First-principles data

Task: estimate the rev-vdW-DF2 result for atomic H adsorbed on Ru/Si-terminated CsCl-type RuSi(110) precovered with 5.1 I per nm² (0.97 nm² cell) (remark: the layer rearranges into a higher form than its reference, and a lower one may exist).
Answer: total net Bader charge summed over the adsorbate atoms -0.13 e, adsorption-induced work function shift Δφ 0.16 eV and ω_max of the adsorbate (harmonic) 1900 cm⁻¹

Q: What does ωB97X-D3(BJ) give for the transition state of the gas-phase protolysis Pt(CH3)3Cp + CH3OH → Pt(CH3O)(CH3)3 + CpH (on the S = 0 spin surface)?
A: The bond-breaking Pt···C distance is 2.43 Å, the Pt-C Mayer bond order (breaking bond) is 0.62, the bond-breaking H···O distance is 1.46 Å, the H-O Mayer bond order (breaking bond) is 0.21, the Pt-O distance (forming bond) is 2.10 Å and the Mayer bond order of the forming Pt-O bond is 0.42.

Task: estimate the rev-vdW-DF2 result for a single gold adatom on a bare InAs(110) surface (remark: the same calculation in r2SCAN+rVV10 missed its lab check on barriers; the adatom is metastable, as it's lower once it enters or rearranges the surface; the saddle lies beneath the surface).
Answer: activation energy for adatom hopping in the second easiest direction 0.748 eV

Task: estimate the r²SCAN on HSE06 geometries result for the Li_{i}–Y_{Hf} complex in monoclinic hafnium(IV) oxide (P2_1/c) (charge +1, spin 1/2, about C1 symmetry, nucleus: Hf with 7 O at 2.04 to 2.20 Å, 2.1 Å from the atom with the most spin) (remark: a lower, rearranged state exists).
Answer: spin-up minus spin-down electron count in the atom's Voronoi cell -0.017 electrons

Q: What does harmonic transition-state theory on optB88-vdW//rev-vdW-DF2 give for the reaction Ni(CH2CHCH2)(Cp)* → Ni(CH2CHCH2)* + (Cp)* on Ni/Si-terminated NiSi(111) precovered with 1.7 CH2CHCH2 per nm² (slab cell with a surface area of 1.16 nm²) (remark: the same calculation in rev-vdW-DF2 missed its lab check on clean surfaces' barriers; no saddle, and the path may rise further; may be too fast, as any rise to the separated fragments isn't counted)?
A: The lg(k_fwd/s⁻¹) at 200 °C is 8.6, the lg(k_fwd/s⁻¹) at 300 °C is 9.1, the lg(k_fwd/s⁻¹) at 400 °C is 9.5 and the log₁₀ of the reaction probability per gas-surface collision at 300 °C, without blocking by the layer is 0.0.

Task: estimate the r²SCAN on r²SCAN+rVV10 geometries result for a surface Ge atom (bonded to Si and 2 Ge, and to Ru of the adsorbate; 0.4 Å below the adsorbate-free surface's top heavy atom) beside intact adsorbed RuCp2 on p(2×2) asymmetric-dimer phase of clean Si0.5Ge0.5(100) (at a coverage of 0.82/nm²) (remark: one random arrangement of the alloy; partly dissociated, with a bond stretched by over 18%).
Answer: Bader charge on Ge in the ground state 0.04 e and atoms-in-molecules (AIM) charge on Ge with the core vacancy present and its charge counted -0.40 e

Task: estimate the LAK on r²SCAN geometries result for a Zn atom (bonded to 3 O; to 4 O without the defect; 3.42 Å from the defect) at an O vacancy with one H 3.6 Å away (charge -1; as H on metal; the missing O was bonded to 1 In and 3 Zn; the metals nearest to the vacant site are In at 2.0 Å, Zn at 2.1 Å, In at 2.4 Å, In at 2.6 Å and Zn at 3.1 Å) in amorphous In-Zn-O with In:Zn = 1:1 (remark: such values missed their lab check; a learned potential made the glass; it may ionize in a larger cell; metals trap two of the electrons, and in HSE06 such forms are almost never as stable as charge +1).
Answer: C_Q(⁶⁷Zn) 51.7 MHz

Task: estimate the rev-vdW-DF2 result for a bilayer of GaSe-type Ga2SSe (Se-Ga-Ga-S from the bottom) on GaSe-type Ga2SSe (S-Ga-Ga-Se from the bottom) midway between AbbA BaaB and AbbA CbbC stacking (stacking sequence read from the bottom up, capital letters denote anions) (remark: not checked against measurements; sensitive to the choice of valence shells).
Answer: relative energy with respect to AbbA BaaB stacking 13.35 meV per unit cell and distance from the top atomic plane of the lower layer to the bottom atomic plane of the upper layer 3.358 Å